We ran HSE on PbTa₂O₆ (lead metatantalate) in No. 123 (ε_[001] = +1.5%, uniaxial) and found that its computed lowest direct bandgap is 3.738 eV.
We ran r²SCAN on HfVZn in No. 129 and found that its c-axis resistivity–mean free path product is 33.51 10⁻¹⁶ Ω m².
When Li₃MoO₃F₃ in No. 146 is calculated with r²SCAN (remark: without LO-TO splitting), the highest phonon wavenumber at q = 0 (without LO–TO splitting) is 937 cm^-1.
We ran r²SCAN on BaV₂PdO₈ in No. 147 and found that its ε_s is 11.6.